DFT results

| Formula | Symmetry | Method | Result |
|---|---|---|---|
| orthorhombic Hf3 Ir2 Y1 | Pmc21, No. 26 | DFT-r2SCAN | electrons per atom (filled shells, Y 4d) 2.1; band centre from the Fermi level (filled shells, Y 4d) -2.23 eV; electrons per atom (filled shells, Hf 5d) 2.9; band centre from the Fermi level (filled shells, Hf 5d) -2.42 eV; electrons per atom (filled shells, Ir 5d) 7.9; band centre from the Fermi level (filled shells, Ir 5d) -3.24 eV |
| monoclinic Er1 K2 Pm1 Te4 | P2/m, No. 10 | r²SCAN+rVV10 | electrons per atom (filled shells, K 3p) 6.0; band centre from the valence band top (filled shells, K 3p) -13.78 eV; electrons per atom (filled shells, Pm 5d) 1.9; electrons per atom (filled shells, Er 5d) 1.8; electrons per atom (filled shells, Te 5s) 1.7; band centre from the valence band top (filled shells, Te 5s) -10.12 eV |
| monoclinic Ca1 Ge2 Ni1 O6 | P21/c, No. 14 | r²SCAN+U | electrons per atom (filled shells, O 2p) 5.1; band centre from the valence band top (filled shells, O 2p) -3.11 eV |
| monoclinic Ba1 Ge1 O5 Ti1 | C2/c, No. 15 | DFT-r2SCAN | electrons per atom (filled shells, Ge 4p) 1.0; band centre from the valence band top (filled shells, Ge 4p) -3.80 eV; electrons per atom (filled shells, O 2p) 5.1; band centre from the valence band top (filled shells, O 2p) -1.95 eV |